DFT results

When ReFe₃ (0001) (space group P6₃/mmc) (d_slab = 10.0 Å) is calculated with DFT (PBEsol) (remark: doubtful), the near-Fermi-level density of states (DOS, window half-width ≈ 0.2 eV) is 1.304 states/eV per atom.